| Formula | System | Method | Remark | Segregation energy relative to a substitutional site in bulk Al (negative = favorable segregation) [eV] |
|---|---|---|---|---|
| Zr at the Al(111)/TiN(111) coincidence interface with Ti-terminated TiN | substituting on the most compressed Al site, one solute atom per 0.90 nm², matched at 13:12 surface cells, rotated by 16.1°, TiN strained by -1.7% and -1.7% | r²SCAN | not checked against measurements; an idealized interface, with no sites tried inside the TiN; may depend on the cell's size | -0.12 |